First-principles data

Compound & Theory & Band offset VBM(CsICl$_{2}$) − VBM(HfSiO$_{4}$) [eV] & Band offset CBM(CsICl$_{2}$) − CBM(HfSiO$_{4}$) [eV] \\
\hline
rhombohedral CsICl$_{2}$ (11$\bar{2}$0) grown on zircon-type HfSiO$_{4}$ (101) & r2SCAN+rVV10 with HSE06 band edges & 0.23 & -3.86 \\